Calculated properties

Calculations on the etch step (*O)2SiF2 + H2O(g) → (*O)SiF2(OH) + *OH (H2O breaking the Si-O back bond; once the site has reacted with 1 HF) on hydroxylated α-quartz SiO₂(101̄0) with 7.6 vicinal silanols nm⁻² (1.31 nm² surface cell) with transition-state theory on r2SCAN+rVV10 (remark: this method missed its lab check on barriers; a higher saddle may lie on the way) yield a log base 10 of the number of barrier crossings per second per open site from the gas at 250 °C and 1 Torr of -3.6, a log base 10 of the number of barrier crossings per second per open site from the gas at 600 °C and 1 Torr of -1.5, a log10 of the rate constant in s⁻¹ for reaction from the adsorbed state at 25 °C of -8.4, a log10 of the rate constant in s⁻¹ for reaction from the adsorbed state at 250 °C of 0.2 and a log10 of the rate constant in s⁻¹ for reaction from the adsorbed state at 600 °C of 4.8.
With transition-state theory on rev-vdW-DF2//r2SCAN+rVV10, we obtain for the etch step (*Ge)SiBr3 + H2O(g) → *GeH + SiBr3(OH)(g) (H2O breaking the last Si-Ge back bond) on H-Ge(111) surface with each top Ge atom singly terminated (1.25 nm² surface cell) (remark: r2SCAN+rVV10 missed its lab check on barriers) a log base 10 of the number of barrier crossings per second per open site from the gas at 25 °C and 1 Torr of -21.1, a log base 10 of the number of barrier crossings per second per open site from the gas at 250 °C and 1 Torr of -11.3, a log base 10 of the number of barrier crossings per second per open site from the gas at 600 °C and 1 Torr of -5.9, a log10 of the rate constant in s⁻¹ for reaction from the adsorbed state at 25 °C of -15.6 and a log10 of the rate constant in s⁻¹ for reaction from the adsorbed state at 250 °C of -4.8.
Calculations on the etch step (*N)2Si(OH)2 + H3PO4(g) → (*N)Si(OH)2(OPO(OH)2)···*NH (H3PO4 adding across the Si-N back bond; once the site has reacted with 1 H2O; the site also has a dative bond to *NH2) on β-Si₃N₄ (0001) slab with 6.0 surface NH₂ and 6.0 surface NH per square nanometer (1.50 nm² surface cell) with transition-state theory on ωB97M-V//r2SCAN+rVV10 (remark: r2SCAN+rVV10 missed its lab check on barriers; a higher saddle may lie on the way) yield a log10 of the rate in s⁻¹ at which a free site reacts over the barrier with the gas at 1 Torr, 600 °C of 4.4, a log10 of the rate constant (s⁻¹) from the adsorbed state at 25 °C of -0.2, a log10 of the rate constant (s⁻¹) from the adsorbed state at 250 °C of 5.7 and a log10 of the rate constant (s⁻¹) from the adsorbed state at 600 °C of 9.0.
Calculations on the reaction Si3H8(g) + H* → SiH3* + Si2H6(g) (exchange with a surface group; the molecule's Si atom gives one of its own H atoms to the leaving group, and takes the surface's) at a surface Si atom on H-terminated Si(001)-(2×1) under +1.5% in-plane strain (2.44 nm² surface cell) with transition-state theory on RPBE//r2SCAN+rVV10 (remark: not checked against measurements) yield a decadic logarithm of the rate per available site in 1/s, from the gas phase over the barrier, at 1 Torr and 400 °C of -14.3, a decadic logarithm of the rate per available site in 1/s, from the gas phase over the barrier, at 1 Torr and 600 °C of -10.6, a decadic logarithm of the rate per available site in 1/s, from the gas phase over the barrier, at 1 Torr and 800 °C of -8.2 and a decadic logarithm of the rate per available site in 1/s, from the gas phase over the barrier, at 1 Torr and 1000 °C of -6.6.